{"formula": "Ca2BN2F", "sg": "Pnma", "case": "(001) surface, 9.9 Å film", "xc": "WC", "EA [eV]": 1.53}
{"formula": "(010)-oriented Y₂Cu₂O₅ surface", "sg": "C2/m", "case": "d_slab = 3.9 Å", "xc": "r2SCAN+rVV10+SOC", "EA [eV]": 4.51}
{"formula": "InTe", "sg": "R-3m", "case": "2D form, number of layers: 1", "xc": "HSE06+D3", "EA [eV]": 3.73}
{"formula": "(010)-oriented CuHgSI surface", "sg": "Pna2₁", "case": "d_slab = 12.5 Å", "xc": "hybrid DFT (HSE06)", "EA [eV]": 3.98}
{"formula": "(010)-oriented CoTiRhSe₄ surface", "sg": "Cm", "case": "d_slab = 3.5 Å", "xc": "DFT (r2SCAN)", "EA [eV]": 5.08}
{"formula": "(010)-oriented CsAuS surface", "sg": "Cmcm", "case": "d_slab = 8.4 Å", "xc": "TM", "EA [eV]": 2.23}
{"formula": "(100)-oriented Rb₂HgGeSe₄ surface", "sg": "I-4", "case": "d_slab = 3.9 Å", "xc": "DFT (PBEsol)", "EA [eV]": 3.76}
{"formula": "(110)-oriented Ra₂TlTaO₆ surface", "sg": "Fm-3m", "case": "d_slab = 12.0 Å", "xc": "hybrid DFT (HSE06)", "EA [eV]": 4.42}
{"formula": "(11-20)-oriented Ba₂NH surface", "sg": "P-3m1", "case": "d_slab = 3.9 Å", "xc": "MS1", "EA [eV]": 0.85}
{"formula": "BiSb2GaTe6", "sg": "P1", "case": "sheet, 2 layers", "xc": "r2SCAN+rVV10", "remark": "doubtful", "EA [eV]": 4.64}
{"formula": "(100)-oriented CdHg₂Se₂Te surface", "sg": "Cmc2₁", "case": "d_slab = 6.6 Å", "xc": "r2SCAN+D3(BJ)-ATM", "EA [eV]": 4.01}
{"formula": "(100)-oriented YInV₂O₈ surface", "sg": "I-4m2", "case": "d_slab = 10.5 Å", "xc": "HISS", "EA [eV]": 4.09}
{"formula": "(10-10)-oriented KRhTe₂ surface", "sg": "P-3m1", "case": "d_slab = 10.6 Å", "xc": "DFT (r2SCAN)", "EA [eV]": 3.95}
{"formula": "(10-10)-oriented RbBS₂ surface", "sg": "R-3c", "case": "d_slab = 7.6 Å", "xc": "DFT (r2SCAN)", "EA [eV]": 1.64}
{"formula": "(110)-oriented elpasolite Rb₂NaCrF₆ surface", "case": "d_slab = 8.9 Å", "xc": "DFT (r2SCAN)", "EA [eV]": 2.45}
{"formula": "Sn₂PtS₆", "sg": "R-3", "case": "2D form, number of layers: 1", "xc": "r2SCAN+D3(BJ)", "EA [eV]": 4.61}